Relaxed structures from a DFT study of the aqueous cleavage of the Si-O bond of Si(OSiH3)2(OH)-OH (a cluster model of SiO2) by H2F3⁻; 3 further explicit waters

They can include metastable forms and fragments. Learned potentials proposed many of the starting structures.

The reactants' complex (3 F, 16 H, 7 O and 3 Si atoms, charge -1, singlet), relaxed in B3LYP-D4 in a continuum of water:
29
pbc="F F F"
O 0.515 -1.523 0.572
Si 0.765 0.062 0.823
O -0.341 0.716 1.817
Si -1.484 0.537 2.986
O 2.245 0.176 1.484
Si 3.253 0.983 2.505
O 0.668 0.952 -0.546
F -3.253 0.188 0.134
F -1.589 -1.233 -3.027
F 0.532 -1.471 -3.882
O -1.832 -2.186 -0.511
O -1.84 1.007 -1.635
O 2.189 0.185 -2.566
H -0.353 -1.799 0.159
H -2.129 -0.792 2.884
H -0.833 0.66 4.314
H -2.489 1.612 2.836
H 3.791 2.188 1.83
H 4.365 0.074 2.866
H 2.517 1.388 3.727
H -0.932 1.09 -1.25
H 1.259 0.698 -1.315
H -0.46 -1.365 -3.488
H -2.433 -1.513 -0.139
H -1.753 -1.928 -1.459
H -1.77 0.225 -2.241
H -2.655 0.575 -0.615
H 1.615 -0.413 -3.1
H 2.431 0.909 -3.164

The products' complex (3 F, 16 H, 7 O and 3 Si atoms, charge -1, singlet), relaxed in B3LYP-D4 in a continuum of water:
29
pbc="F F F"
O -0.344 -1.703 0.401
Si 1.248 -1.454 0.343
O 1.706 -0.69 -0.996
Si 2.718 0.38 -1.747
O 1.736 -0.677 1.662
Si 1.649 -0.249 3.254
O -0.698 1.703 -2.167
F 1.996 -2.882 0.331
F -3.908 0.786 0.08
F -3.009 0.246 -1.97
O -0.078 2.282 0.511
O -1.712 0.407 1.677
O -1.768 -2.056 -1.739
H -0.876 -1.863 -0.447
H 2.333 0.443 -3.173
H 2.593 1.712 -1.115
H 4.114 -0.102 -1.621
H 2.899 -0.678 3.921
H 1.51 1.222 3.335
H 0.484 -0.909 3.887
H -0.449 1.896 -1.236
H -3.506 0.538 -0.876
H -1.528 1.186 -2.1
H 0.839 2.074 0.745
H -0.628 1.613 0.992
H -2.542 0.545 1.171
H -1.318 -0.4 1.284
H -1.215 -2.174 -2.526
H -2.247 -1.197 -1.879

An intermediate (3 F, 16 H, 7 O and 3 Si atoms, charge -1, singlet), relaxed in B3LYP-D4 in a continuum of water:
29
pbc="F F F"
O 0.289 -1.514 0.136
Si 1.247 -0.171 -0.138
O 1.701 0.791 1.128
Si 3.007 0.873 2.128
O 1.567 0.279 -1.697
Si 2.76 -0.058 -2.782
O -0.298 0.849 -0.245
F 2.686 -1.113 -0.034
F -4.203 1.493 0.781
F -3.978 -0.543 -0.286
O -1.722 1.058 1.943
O -2.069 0.067 -1.997
O -2.164 -1.631 1.444
H 0.789 -2.336 0.247
H 4.251 1.138 1.365
H 2.764 1.997 3.063
H 3.167 -0.379 2.908
H 2.834 -1.512 -3.067
H 2.419 0.661 -4.033
H 4.078 0.416 -2.296
H -0.817 0.98 0.615
H -4.125 0.56 0.285
H -0.963 0.554 -0.948
H -2.585 1.401 1.626
H -1.878 0.084 1.992
H -1.774 -0.734 -2.455
H -2.821 -0.222 -1.417
H -1.319 -1.644 0.942
H -2.84 -1.343 0.791

An intermediate (3 F, 16 H, 7 O and 3 Si atoms, charge -1, singlet), relaxed in B3LYP-D4 in a continuum of water:
29
pbc="F F F"
O -0.463 -1.676 -0.311
Si 0.546 -0.546 -1.053
O 1.491 0.514 -0.181
Si 3.022 0.456 0.415
O 0.629 -0.535 -2.72
Si 1.562 -1.335 -3.813
O -0.745 0.653 -1.031
F 1.849 -1.736 -1
F -4.087 0.091 1.692
F -3.537 2.28 1.232
O -1.075 2.224 0.868
O -0.298 0.924 2.964
O -1.698 -1.2 2.106
H -0.04 -2.54 -0.194
H 3.268 1.758 1.084
H 3.186 -0.625 1.418
H 4.027 0.282 -0.662
H 1.374 -2.805 -3.734
H 1.131 -0.879 -5.158
H 3.002 -1.016 -3.649
H -0.93 1.553 0.057
H -3.849 1.108 1.48
H -1.586 0.359 -1.408
H -2.087 2.293 1.014
H -0.701 1.765 1.698
H -0.759 0.072 2.723
H 0.646 0.71 3.01
H -1.307 -1.36 1.215
H -2.572 -0.787 1.937

An intermediate (3 F, 16 H, 7 O and 3 Si atoms, charge -1, singlet), relaxed in B3LYP-D4 in a continuum of water:
29
pbc="F F F"
O -0.072 -1.731 0.097
Si -0.07 -0.305 -0.797
O -1.636 0.105 -0.269
Si -2.984 0.658 -0.996
O -0.45 -0.366 -2.411
Si 0.32 -0.691 -3.826
O 0.718 1.023 -0.204
F 3.505 -0.659 0.173
F -1.412 0.781 3.218
F 1.693 -0.857 -1.349
O -0.016 -1.089 2.745
O -0.655 2.733 1.472
O 2.548 -0.256 2.76
H 0.724 -2.271 -0.016
H -3.609 -0.366 -1.876
H -2.719 1.87 -1.818
H -3.964 1.021 0.06
H 0.816 -2.088 -3.874
H -0.684 -0.511 -4.904
H 1.446 0.242 -4.072
H 0.157 1.634 0.328
H 2.914 -0.408 1.864
H 2.745 -0.727 -0.472
H -0.132 -1.377 1.804
H 0.935 -0.796 2.797
H -1.004 2.084 2.122
H -1.441 3.153 1.091
H 3.126 -0.756 3.357
H -0.796 -0.05 2.997
